First-principles data

With GGA-PBE, we obtain for NbTa2C2Si [P-3m1] a density of states within about 0.2 eV of the Fermi level of 0.503 states/eV per atom.